Computed values

* near-interface Ga dangling bond with three N back-bonds at SiO2 on both polar faces of Al0.25Ga0.75N, 0.6 Å into the Al0.25Ga0.75N from interface 1, the metal face, (0001), of Al0.25Ga0.75N against SiO2, total charge 0, reaction: among the atoms of Ga-H + HF, a step that breaks Ga-H and F-H and forms Al-F and H-H: HSE06 hybrid DFT (remark: one path at one site in one model; an end point may not be fully relaxed; the path dips below its start; not checked against measurements) reaction energy (final less initial state) -0.53 eV
* amorphous In-Ga-Zn oxide (In:Ga:Zn = 4:1:1), In atom (bonded to 5 O; 3.89 Å from the defect) at an O vacancy holding one H (charge -1; as H on metal; the missing O was bonded to 4 In; nearest metals In at 1.9 Å, In at 1.9 Å, In at 2.2 Å, In at 2.7 Å and In at 3.9 Å): HSE06 on r2SCAN geometries (remark: such values missed their lab check, which had only other elements; a learned potential made the glass; it may ionize in a larger cell; metals trap two of the electrons, and in HSE06 such forms are almost never as stable as charge +1) quadrupole coupling C_Q of ¹¹⁵In 395 MHz
* 4H-SiC(000-1) surface with each topmost C atom terminated by one H atom, etch step (*Si)3CH + HF(g) → (*Si)3CF + H2(g) (HF replacing H), 0.98 nm² supercell: transition-state theory on RPBE//r2SCAN+rVV10 (remark: r2SCAN+rVV10 missed its lab check on barriers; on the hexagonally stacked one of this polytype's two terraces) log10 of the rate of crossing the barrier in s⁻¹ (from the gas at 1 Torr, per free site, 25 °C) -60.1, log10 of the rate of crossing the barrier in s⁻¹ (from the gas at 1 Torr, per free site, 250 °C) -32.6, log10 of the rate of crossing the barrier in s⁻¹ (from the gas at 1 Torr, per free site, 600 °C) -17.7
* hydroxylated (001) face of anatase-phase TiO2 bearing 4.7 terminal OH groups per square nanometer, F atom (bonded to Mo; F-Mo 1.84 Å; one of 2 alike) of intact adsorbed MoF6, at a coverage of 0.78/nm²: r2SCAN ΔSCF on r2SCAN+rVV10 geometries (remark: not checked against measurements; the real surface's full reconstruction is left out; at best metastable, as a reacted form is lower; less sure, as electrons probably drifted into a level that the hole pulls down) core-level F 1s binding-energy shift (relative to F bonded to Mo in gaseous MoF6) -2.67 eV, final-state (screening) part of the F 1s shift (relative to F bonded to Mo in gaseous MoF6) -1.51 eV
* Mg substituting for W at the (112)[1-10] symmetric tilt grain boundary in C11b WSi2, one solute atom per 0.82 nm²: r2SCAN meta-GGA (remark: not checked against measurements) Rice-Wang change in the work of separation per solute atom (negative if embrittling) (solute at its most stable site on either fracture surface) -1.57 eV, change in the work of separation per area (solute at its most stable site on either fracture surface) -0.31 J/m², free-surface segregation energy from a substitutional site in bulk WSi2 (negative if bound) (solute at its most stable site on either fracture surface) -2.84 eV
* second transition state in the aqueous cleavage of the Ge-Ge bond of Ge(OH)3-GeH3 (a cluster model of germanium) by HF with H3O⁺, 3 further explicit waters, etchant at 1 mol/L, its parts already together, associative path; at this point: Ge-Ge breaks and 2 H transfers: ωB97M-V/SMD//B3LYP-D4 Ge-Ge Wiberg bond order (bond to the leaving group) 0.07, intrinsic atomic orbital charge on the central Ge 1.84 e, intrinsic atomic orbital charge on the leaving Ge -0.35 e
* diffusion of the interstitial H along the Σ5 (001) twist grain boundary in diamond-cubic Si, charge +1: HSE06 hybrid DFT (remark: not checked against measurements; no finite-size charge correction) migration barrier (along [310]) 1.35 eV, migration barrier (along [-130]) 1.00 eV, migration barrier in the easiest direction minus the bulk's 0.50 eV
* clean TiN(100) surface, surface Ti atom (bonded to 5 N, and to F of the adsorbate; 0.1 Å below the adsorbate-free surface's top heavy atom; one of 2 alike) beside intact adsorbed SiF2, at a coverage of 0.86/nm²: PBEsol ΔSCF on r2SCAN+rVV10 geometries (remark: its lab check passed, but had no case like this) core-level Ti 2p3/2 binding-energy shift (relative to the substrate's own line) 0.12 eV
* initially clean a-InGaZnO4 carrying 1.7 HCl per square nanometre, recoil ejection of Cl from the surface, Cl bonded to 1 surface Ga atom and 0.61 Å lower than the highest atom, initial velocity along the outward normal, 1.16 nm² supercell, T = 0 K: r2SCAN+rVV10 on r2SCAN geometries (remark: not checked against measurements; a learned potential made the glass) frozen-atom removal energy (to take neutral Cl far away with every atom frozen) 4.45 eV
* gaseous PH2(NMe2), name: (dimethylamino)phosphine: binary-encounter-Bethe (BEB) theory on G0W0 levels//ωB97X-D3(BJ) (remark: not checked against measurements) electron-impact ionization rate coefficient (Maxwellian electrons, kT = 2 eV) 4.2e-16 m³/s, electron-impact ionization rate coefficient (Maxwellian electrons, kT = 3 eV) 3.1e-15 m³/s, electron-impact ionization rate coefficient (Maxwellian electrons, kT = 5 eV) 1.9e-14 m³/s, electron-impact ionization rate coefficient (Maxwellian electrons, kT = 10 eV) 9.4e-14 m³/s
* NbC (Fm-3m), La migration by the vacancy mechanism, on Nb's site, paired with a vacancy of Nb: optB86b-vdW on r2SCAN geometries (remark: not checked against measurements; may not be converged with the cell's size; the host rearranges differently round the pair and the lone vacancy; in the lowest pair an atom of C has filled the Nb vacancy and left its own site empty) solute-vacancy binding energy (positive if they attract) 0.66 eV
* the aqueous equilibrium [Fe(H2O)6]³⁺ + C4H2O4²⁻ ⇌ [Fe(C4H2O4)(H2O)4]⁺ + 2 H2O, ligand, in any protonation state: maleate: ωB97M-V/C-PCM//B3LYP-D4 with no outer waters (remark: the same calculation in ωB97M-V/SMD missed its lab check) log10 of the binding constant at 25 °C 38.3
* diffusion of the Ni vacancy along the coincidence interface of Si-terminated NiSi2(111) with N-terminated TiN(111), matched at 7:12 surface cells, rotated by 10.9°, TiN strained by -2.8% and -2.8%: DFT (PBEsol) (remark: the same calculation in r2SCAN missed its lab check; an idealized interface) migration barrier (along [-101]) 2.31 eV, migration barrier (along [1-21]) 2.31 eV, migration barrier in the easiest direction minus the bulk's 0.17 eV, migration barrier in the easiest direction minus the bulk's, plus the segregation energy -1.51 eV
* unpassivated clean InN(11-20) surface, reaction AlCl3(g) → AlCl2* + Cl* (dissociative adsorption; AlCl2 goes to the In atom and Cl to the N atom) at two bonded surface atoms (bare In and bare N), surface cell area 1.40 nm²: HSE06-D3(BJ)//r2SCAN+rVV10 (remark: r2SCAN+rVV10 missed its lab check on barriers; a lower path may exist) activation barrier (from the adsorbed state) 3.63 eV, transition-state energy (relative to the separated reactants) -0.49 eV, reverse barrier 0.70 eV
* rutile germanium dioxide (P4_2/mnm), aluminum at the germanium position complexed with aluminum at the germanium position, charge 0, spin 1, about Cs symmetry, nucleus: O with 2 Ge at 1.85 to 1.89 Å and 1 Al at 1.89 Å, 2.67 Å from the atom with the most spin, mean of 2 alike: PBEsol on HSE06 geometries (remark: not a gapped ground state in this method) isotropic ¹⁷O hyperfine coupling a -1.43 MHz, axial ¹⁷O hyperfine coupling b (A∥ = a + 2b) -3.89 MHz, quadrupole coupling eQVzz/h of ¹⁷O 5.57 MHz, net spin on the atom (in its Voronoi cell) 0.055 electrons
* an O vacancy with 2 N in place of 2 O beside it near the interface of amorphous ZrO2 on amorphous Al2O3, 0.1 Å into the amorphous Al2O3 from interface 1: HISS (remark: one site in one model; a metastable level in HSE06; involves a charge at which two N have bonded as N2 or its anion; a nearby site is lower; a lower state of another sort isn't counted; includes a wider rearrangement of the stack; an unsure charge correction; the same calculation in HSE06 missed its lab check) transition level above valence band of amorphous ZrO2 (+6/+5) 2.79 eV